Computed values

According to r²SCAN+rVV10, Ta$_{3}$SiTe$_{6}$ (space group Pnma, orthorhombic) has a shear modulus of 26.8 GPa, an E-modulus of 65.9 GPa, a Poisson's ratio ν of 0.23, a theoretical density of 8.52 g/cm^3, a modulus of hydrostatic compression of 33.6 GPa and a universal elastic anisotropy index of 3.6.
At the r2SCAN level, Ag4In2Al (space group Cm) shows a shear modulus of 14.9 GPa, an E-modulus of 42.2 GPa, a Poisson's ratio ν of 0.41, a theoretical density of 8.65 g/cm^3, a modulus of hydrostatic compression of 79.5 GPa and a universal elastic anisotropy index of 4.1.
According to r²SCAN+rVV10, La$_{4}$MnSe$_{7}$ (space group Cm, monoclinic) has a shear modulus of 22.9 GPa, an E-modulus of 60.7 GPa, a Poisson's ratio ν of 0.32, a theoretical density of 5.76 g/cm^3, a modulus of hydrostatic compression of 55.9 GPa and a universal elastic anisotropy index of 1.0.
At the r2SCAN level, Y$_{6}$Pt$_{2}$Se$_{3}$S (space group C2/m, monoclinic) shows a shear modulus of 36.7 GPa, an E-modulus of 94.8 GPa, a Poisson's ratio ν of 0.29, a theoretical density of 6.82 g/cm^3, a modulus of hydrostatic compression of 75.0 GPa and a universal elastic anisotropy index of 0.36.
According to r2SCAN, zircon-type tantalum orthoborate has a shear modulus of 171 GPa, an E-modulus of 432 GPa, a Poisson's ratio ν of 0.26, a theoretical density of 8.00 g/cm^3, a modulus of hydrostatic compression of 295 GPa and a universal elastic anisotropy index of 0.73. Experimentally, TaBO4 (I41/amd) has a density of 7.86 g/cm³ (behierite).
According to r2SCAN, La2Au (space group Pnma) has a shear modulus of 14.5 GPa, an E-modulus of 39.3 GPa, a Poisson's ratio ν of 0.36, a theoretical density of 8.58 g/cm^3, a modulus of hydrostatic compression of 45.2 GPa and a universal elastic anisotropy index of 0.51.
According to r²SCAN+U, FeV4O12 (space group P1) has a shear modulus of 26.6 GPa, an E-modulus of 67.0 GPa, a Poisson's ratio ν of 0.26, a theoretical density of 3.17 g/cm^3, a modulus of hydrostatic compression of 45.1 GPa and a universal elastic anisotropy index of 0.50.
According to r²SCAN+rVV10, In$_{2}$GeS (space group I-42d, tetragonal) has a shear modulus of 22.6 GPa, an E-modulus of 59.6 GPa, a Poisson's ratio ν of 0.32, a theoretical density of 5.07 g/cm^3, a modulus of hydrostatic compression of 54.4 GPa and a universal elastic anisotropy index of 1.0.
According to r2SCAN, Ag6SiF12 (space group R-3) has a shear modulus of 6.5 GPa, an E-modulus of 18.9 GPa, a Poisson's ratio ν of 0.45, a theoretical density of 5.49 g/cm^3, a modulus of hydrostatic compression of 60.9 GPa and a universal elastic anisotropy index of 1.6.
According to r2SCAN, Fe$_{5}$Pt$_{4}$ (space group I4/mmm, tetragonal) has a shear modulus of 64.1 GPa, an E-modulus of 174 GPa, a Poisson's ratio ν of 0.36, a theoretical density of 14.2 g/cm^3, a modulus of hydrostatic compression of 207 GPa and a universal elastic anisotropy index of 0.72.
At the r2SCAN level, ScPtGa (space group Pnma, orthorhombic) shows a shear modulus of 37.6 GPa, an E-modulus of 103 GPa, a Poisson's ratio ν of 0.37, a theoretical density of 9.93 g/cm^3, a modulus of hydrostatic compression of 128 GPa and a universal elastic anisotropy index of 1.1.
According to r2SCAN, La$_{2}$Sc$_{2}$In$_{2}$O (space group I4/mmm, tetragonal) has a shear modulus of 40.2 GPa, an E-modulus of 99.2 GPa, a Poisson's ratio ν of 0.23, a theoretical density of 5.84 g/cm^3, a modulus of hydrostatic compression of 61.1 GPa and a universal elastic anisotropy index of 0.77.
At the r²SCAN+U level, ZnV$_{3}$O$_{7}$ (space group Pnma, orthorhombic) shows a shear modulus of 38.0 GPa, an E-modulus of 98.5 GPa, a Poisson's ratio ν of 0.30, a theoretical density of 4.09 g/cm^3, a modulus of hydrostatic compression of 76.5 GPa and a universal elastic anisotropy index of 1.8.
According to r2SCAN, MnNiCuIn (space group F-43m, cubic) has a shear modulus of 43.6 GPa, an E-modulus of 117 GPa, a Poisson's ratio ν of 0.35, a theoretical density of 8.57 g/cm^3, a modulus of hydrostatic compression of 128 GPa and a universal elastic anisotropy index of 4.2.
At the r²SCAN+U level, CaLaCr$_{2}$O$_{6}$ (space group Pmn2$_{1}$, orthorhombic) shows a shear modulus of 92.4 GPa, an E-modulus of 239 GPa, a Poisson's ratio ν of 0.29, a theoretical density of 5.64 g/cm^3, a modulus of hydrostatic compression of 191 GPa and a universal elastic anisotropy index of 0.07.
At the r2SCAN level, MoGe$_{2}$ (molybdenum digermanide) (space group P6$_{2}$22, hexagonal) shows a shear modulus of 117 GPa, an E-modulus of 288 GPa, a Poisson's ratio ν of 0.23, a theoretical density of 8.88 g/cm^3, a modulus of hydrostatic compression of 176 GPa and a universal elastic anisotropy index of 0.05. Experiment gives MoGe2 (β, MoSi2 type, I4/mmm) a density of 8.91 g/cm³ (calculated from X-ray cell).